Calculated properties

According to CCSD(T)//ωB97X-D3(BJ), electron-attachment-induced OH loss from gas-phase CrO2(OH) giving CrO2⁻ (remark: not checked against measurements; some of this molecule's thresholds have a large triples correction; spin-contaminated) has a minimum energy thermochemically required for the reaction at 0 K of 1.79 eV. According to ωB97M-V//r²SCAN+rVV10, the etch reaction HfF4(s) + 3 HI(g) → HfFI3(g) + 3 HF(g) of HfF4 bulk phase (C2/c) (remark: only r2SCAN+rVV10 has a lab check's verdict) has an overall reaction energy per removed atom of 3.78 eV.